Calculated properties

HfO₄Sn (P2₁/m), (010)-plane biaxial strain: -0.5% by PET-OMat-S (machine-learned potential) → energy relative to the unstrained cell 0.463 meV/atom, mean in-plane stress, positive in tension -1.256 GPa
Al₆OZr₁₀ (P3̄1m), (112̄0)-plane biaxial strain: -3.6% by PET-MAD-S 1.6 (machine-learned potential) → energy relative to the unstrained cell 27.86 meV/atom, mean in-plane stress, positive in tension -6.527 GPa
baddeleyite-type hafnium dioxide, (010)-plane biaxial strain: -4.5% by PET-MAD-S 1.6 (machine-learned potential) → energy relative to the unstrained cell 39.60 meV/atom, mean in-plane stress, positive in tension -12.98 GPa
molybdenum sulfide selenide (C2/m), (100)-plane biaxial strain: +2% by SevenNet-0+D3(BJ) (machine-learned potential) → energy relative to the unstrained cell 10.19 meV/atom, mean in-plane stress, positive in tension 4.234 GPa